Computed values

We ran PBEsol ΔSCF on r2SCAN+rVV10 geometries on a C atom (in C4H10N; bonded to 3 H and C; one of 2 alike) of reacted SiH3(NEt2) (split into SiH3 (on Si) and C4H10N (on Si)) on clean (100) surface of silicon with p(2×2) ordering of buckled dimers (coverage = 0.85/nm2) (remark: not checked against measurements; other products may be lower) and found that its core-level C 1s binding-energy shift (relative to C bonded to 3 H and C in gaseous SiH3(NEt2)) is -0.94 eV.
We ran PBEsol on r2SCAN geometries on W-site Rh in amorphous WSi2 (average over sites) (remark: not checked against measurements; a learned potential made the glass; sites were chosen for an easy hop of the host's atom) and found that its binding energy to a neighbouring W vacancy (positive if they attract) is 0.32 eV, its barrier to hop into a neighbouring W vacancy is 1.76 eV and its activation energy of the vacancy hop relative to W's own (barrier difference less binding) is -0.90 eV.
We ran r2SCAN meta-GGA on the Ni vacancy in NiSi2 (space group Fm-3m, No. 225) (remark: not checked against measurements) and found that its migration volume is 5.1 Å³, its Vineyard attempt frequency is 12 THz and its magnitude of the saddle's imaginary frequency is 4.3 THz.
We ran B2GP-PLYP-D3(BJ)//ωB97X-D3(BJ) on electron-impact ion-pair formation from gas-phase Mo(C2H4)(CO)2 producing Mo(C2H4)(CO)⁻ and CO⁺ (remark: not checked against measurements; a ground state's spin is unsure) and found that its thermochemical threshold energy at 0 K is 15.48 eV.
When the reaction O-H* + SiMe2(C2H4CF3)(NMe2) → O-SiMe2(C2H4CF3)* + HNMe2 (SiMe2(C2H4CF3)(NMe2) = (dimethylamino)dimethyl(3,3,3-trifluoropropyl)silane) on amorphous SiO2 with 4.1 OH per nm² (1.45 nm² cell) is calculated with rev-vdW-DF2//r2SCAN+rVV10 (remark: r2SCAN+rVV10 missed its lab check on barriers; one patch of a glass that a learned potential made; the saddle may be that of another motion; the slab has a lower form), the activation barrier (from the adsorbed state) is 0.60 eV and the transition-state energy (relative to the separated reactants) is -0.51 eV.
We ran optB88-vdW//rev-vdW-DF2 on decomposition of adsorbed Ni(CH2CHCH2)2 to adsorbed Ni(CH2CHCH2) and adsorbed CH2CHCH2 on Al/Ni-terminated NiAl(110) (remark: this method puts whole depositions too far uphill) and found that its reaction energy (each species adsorbed separately) is -0.46 eV.
We ran PBE0-D3(BJ)//ωB97X-D3(BJ) on the NCl⁻ + O dissociation channel of electron attachment to an isolated ClNO molecule (remark: not checked against measurements) and found that its thermochemical threshold energy at 0 K is 4.61 eV.
We ran PBEsol ΔSCF on r2SCAN+rVV10 geometries on a surface O atom (bonded to Ru, and to Si of the adsorbate; 0.9 Å above the adsorbate-free surface's top heavy atom) beside reacted SiI4 (split into ISi (on O and Ru) and 3 × I (on Ru)) on O(2×2)/Ru(0001) surface with hcp-site O at 1/4 ML coverage (coverage = 0.99/nm2) (remark: its lab check passed, but had no case like this; other products may be lower) and found that its core-level O 1s binding energy (from the Fermi level, calibrated to one measured line) is 529.58 eV.
We ran HSE06 at r2SCAN's lattice on a N-for-O substitution next to a W-for-In substitution in InGaZnO4 (space group P2/m, No. 10) (Ga and Zn arranged in rows, Cs-symmetric defect in the +2 charge state) and found that its bond length N-W (at the defect) is 1.778 Å.
When gaseous TaCl4 (name: tantalum tetrachloride) is calculated with ωB97M-V//ωB97X-D3(BJ) (remark: not checked against measurements), the vertical ionization energy is 7.76 eV, the adiabatic ionization energy is 7.26 eV and the vertical electron affinity is 1.60 eV.
We ran RPA+rSE@PBEsol//r2SCAN+rVV10 on AlMe3 adsorbed on Si0.5Ge0.5(100), with OH on each dimer's Si and H on its Ge, on alternate sides of the row (0.82 intact molecules per nm²) (remark: not checked against measurements; one random arrangement of the alloy; counts from the monomer, though the vapour can be largely dimers; at best metastable, as a reacted form is lower in r2SCAN+rVV10) and found that its adsorption energy (negative if bound) is -1.39 eV.
When H at an interstitial site in ZB InAs (under the most favourable growth conditions for the dopant, Δμ_H = -0.71 eV relative to the elemental phase) is calculated with r2SCAN+rVV10 with HSE06 band edges (remark: not checked against measurements), the formation energy with Fermi level at valence band top (charge +1) is 1.21 eV and the formation energy with Fermi level in mid gap is 1.42 eV.
We ran r2SCAN+rVV10 on a full inhibitor layer of pivalic acid (bound by tBuCOOH + OH* → C5H9O2* + H2O) on a-Al2O3 with an OH site density of 7.2 sites/nm² (supercell area 1.11 nm², surface density 3.6 molecules per nm²) (remark: one patch of a glass that a learned potential made; the slab has a lower form) and found that its highest occupied level of the slab (relative to vacuum) is -6.00 eV and its lowest unoccupied level of the slab (relative to vacuum) is -1.34 eV.
We ran HSE06 on r2SCAN geometries on an In atom (neighbours O at 2.06, 2.07, 2.12 and 2.22 Å; nearest metal Ga at 2.98 Å; 1.81 Å from the defect) with the most spin in its sphere at an O vacancy (charge +1; the missing O was bonded to 4 In; nearest metals In at 1.8 Å, In at 2.1 Å, In at 2.2 Å, In at 2.6 Å and In at 3.6 Å) in a-InGaZnO (In:Ga:Zn = 4:1:1) (remark: a learned potential made the glass; this form is never the stable one in HSE06) and found that its net s spin on the atom (in its PAW sphere) is 0.073 electrons, its net p spin on the atom (in its PAW sphere) is 0.058 electrons and its net d spin on the atom (in its PAW sphere) is 0.011 electrons.
We ran HSE06 hybrid DFT on interstitial N in bixbyite In2O3 (space group Ia-3) (charge +1, spin 1, about C1 symmetry, nucleus: N with 1 O at 1.25 Å and 3 In at 2.25 to 2.42 Å, part of the defect and with the most spin) and found that its principal ¹⁴N hyperfine value (smallest in size) is -15.1 MHz, its principal ¹⁴N hyperfine value (middle in size) is 31.8 MHz, its principal ¹⁴N hyperfine value (largest in size) is 35.5 MHz and its core-polarization part of the isotropic ¹⁴N hyperfine coupling is -31.1 MHz.
When a nitrogen–silicon divacancy in β-Si3N4 (N site type: 3 × Si at mean 1.74 Å, spin polarization 0 μB at q = -1 and 1 μB at q = -2, metastable minimum used for q = -2) is calculated with r2SCAN + one-dimensional multiphonon theory with HSE06 coupling (remark: one charge is never the lowest (negative U); one vibration describes it poorly; the carrier changes its orbital on the way; from an extrapolated curve; near or past the s-wave limit, so it only shows fast capture; such values missed their lab check badly, and real capture can be far faster), the direct multiphonon capture cross-section at 300 K (hole capture at charge -2) is 2.9e-13 cm².
When a substrate-free HfO2 film with a thickness of 6 cation layers, cut parallel to the (001) plane of the polar Pca21 crystal (NH-for-O substitution on both sides, 2 per side per 26 Å² cell, polar c-axis, sides named by the as-cut polarization direction) is calculated with r2SCAN+rVV10 (remark: not checked against measurements; the film left that phase as it relaxed, and what it became depends on the search), the mean bond length of N bound to 4 cations (at the polarization's negative face) is 2.16 Å, the mean Bader charge of N bound to 4 cations (at the polarization's negative face) is -1.71 e, the mean bond length of NH2 bound to 2 cations (at the polarization's negative face) is 2.33 Å, the mean Bader charge of NH2 bound to 2 cations (at the polarization's negative face) is -0.65 e, the mean bond length of O bound to 2 cations (at the polarization's negative face) is 2.03 Å and the mean Bader charge of O bound to 2 cations (at the polarization's negative face) is -1.32 e.
We ran r2SCAN meta-GGA on GaAs (space group F-43m, No. 216) (uniaxial tension along [111] superimposed on a constant hydrostatic pressure of 8 GPa, other stress components relaxed, stress and strain relative to the hydrostatic state) and found that its distance between the Ga-As neighbours that the load stretches most (at 0% tensile strain) is 2.383 Å, its distance between the Ga-As neighbours that the load stretches most (at 1% tensile strain) is 2.393 Å, its distance between the Ga-As neighbours that the load stretches most (at 2.5% tensile strain) is 2.411 Å, its distance between the Ga-As neighbours that the load stretches most (at 5% tensile strain) is 2.445 Å, its distance between the Ga-As neighbours that the load stretches most (at 7.5% tensile strain) is 2.482 Å and its distance between the Ga-As neighbours that the load stretches most (at 10% tensile strain) is 2.527 Å.
When interstitial N at the 1/2⟨111⟩ 71° mixed dislocation in W (space group Im-3m) (Burgers vector 1/2⟨111⟩, line along ⟨111⟩, glide plane (110), one defect per 8.2 Å of line) is calculated with r2SCAN on PBEsol geometries (remark: this method missed its lab check), the binding energy to the dislocation (positive if they attract) is 2.16 eV.
We ran r2SCAN+rVV10 on the reaction [C4H9S]* + WCl5 → Cl* + [C4H9S]WCl4 at a full inhibitor layer of butanethiol (bound by BuSH → C4H9S* + ½ H2; 5.6 per nm²), less one molecule per cell, on pristine TiN(100) (1.78 nm² supercell) (remark: not checked against measurements; other bonds change too; the reference layer relaxed to a lower form) and found that its reaction energy (from the separated reactants to the separated products) is 0.03 eV.
We ran r2SCAN meta-GGA on an In atom (bonded to 5 O; 2.87 Å from the defect) at an O vacancy holding one H (charge +1; as H on metal; the missing O was bonded to 2 In and 2 Zn; nearest metals Zn at 1.8 Å, In at 2.1 Å, In at 2.5 Å, Zn at 2.6 Å and In at 3.1 Å) in a-InGaZnO (In:Ga:Zn = 3:1:2) (remark: not checked against measurements; a learned potential made the glass; without the cell's charged background, about 0.2 eV higher per unit of positive charge; with the core hole its sign may differ) and found that its initial-state In 1s binding-energy shift (relative to its element's mean in the defect-free film) is 0.23 eV and its initial-state In 1s binding-energy shift (relative to the same atom without the defect) is -0.02 eV.
We ran optB86b-vdW on a vdW stack of 4 MoSe2 monolayers in AbA/BcB/AbA/BaB registry (sites labeled bottom to top, uppercase for anions and lowercase for cations) (remark: not checked against measurements) and found that its lattice constant (fixed at the lone layer's) is 3.291 Å, its interlayer binding energy (per interface) is 25.10 meV/Å², its electrostatic potential step (vacuum above minus below) is -0.3 mV and its out-of-plane 2D polarization (positive upward) is -0.003 pC/m.
We ran TASK on r2SCAN+rVV10 geometries on Nb-doped 2H-WS2 (P63/mmc) with 3.12% of W sites substituted (5.7×10²⁰ cm⁻³) (neutral dopants periodically arranged in the layered bulk, cell fixed to the undoped r2SCAN+rVV10 one, spin-orbit interaction omitted) (remark: not checked against measurements) and found that its Fermi level below the valence band edge (undoped host with as many holes in rigid bands) is 0.371 eV and its density of states at the Fermi level (undoped host with as many holes in rigid bands) is 2.5e+21 per eV per cm³.
When the chlorine–titanium neutral-atom pair in isolation (lowest state found, impact parameter b = 0, vs. Ecm) is calculated with scalar-relativistic MP2 (remark: not checked against measurements; less sure, as one determinant describes the pair poorly), the distance of closest approach (at 1 eV) is 1.644 Å and the distance of closest approach (at 3 eV) is 1.574 Å.